Sn6PbSi3 (space group R3m) | DFT (PBEsol) | formation energy 0.21 eV/atom